Calculated properties

compound; system; functional; excess magnetic moment of the highest-moment element at the surface relative to the bulk [μB]
cubic LaNiO3; face: (1 0 0); the study of a magnetic slab (r2SCAN); 0.19